First-principles data

Formula & Symmetry & Theory & Result \\
\hline
Ba$_3$Sn$_2$P$_4$ & P2$_1$/c & r2SCAN+rVV10 & density 4.63 g/cm³; energy above competing phases -35 meV/atom; cohesive energy 4.05 eV/atom \\
HgZn2S3 & Fdd2 & r²SCAN & bulk modulus 71 GPa \\